Formula  Space group  System  Method  Remark  Result
B2 CoFe  No. 221  (110) slab, t_film = 9.9 Å  vdW-DF  -  density of states within about 0.2 eV of the Fermi level 0.647 states/eV per atom; spin polarisation near the Fermi level -49.00 %; largest spin moment on one atom 2.941 μB
WSTe  -  antimony-for-tellurium substitution in a sheet, Sb doping level: 8.33%  PBE+D3(BJ)  doubtful  net spin moment of the cell 0.000 μB; largest spin moment on one atom 0.000 μB
ordered AlAs0.5Sb0.5  No. 160  (11-20) slab, t_film = 4.2 Å  WC  -  electron affinity 3.65 eV
Au6CdZrS6  R3  -  GGA-PBEsol  -  energy of formation -0.29 eV per atom
Mg2ZnSi2GeP6  No. 8  -  PBE+D3(BJ)  doubtful: the average over energy may be far from the value at the Fermi level itself, and can even change the other way  density of states within about 0.4 eV of the Fermi level 0.203 states/eV per atom
Ba3Pd6P3Sb2As  No. 8  -  GGA-PBEsol  -  energy of formation -0.76 eV per atom
GaSe  No. 12  2D form, 3-layer  rev-vdW-DF2  -  hole mass (harmonic mean over directions) 1.108 m_e
In3P2As  C222  -  GGA-PBE  -  lattice constant a 6.034 Å; lattice constant b 18.09 Å; lattice constant c 6.037 Å